Calculated properties

When an O atom (neighbours Ga at 2.12 Å (which has 5 O), In at 2.12 Å (6 O), In at 2.17 Å (5 O), In at 2.18 Å (4 O); 3.75 Å from the defect) at an O vacancy holding one H (charge 0; as H on metal; the missing O was bonded to 4 In; nearest metals In at 2.1 Å, In at 2.2 Å, In at 2.6 Å, In at 2.7 Å and Ga at 3.6 Å) in low-density amorphous structure of InGaZnO4 at 5.53 grams per cubic centimetre is calculated with LAK on r²SCAN geometries (remark: not checked against measurements; a learned potential made the glass; this form is never the stable one in HSE06), the contact hyperfine parameter for O-17 is -37.7 MHz, the smallest-magnitude principal value of the ¹⁷O hyperfine tensor is -27.4 MHz, the oxygen-17 principal hyperfine parameter A of intermediate magnitude is -27.6 MHz and the ¹⁷O HFC tensor principal value of greatest magnitude is -58.1 MHz.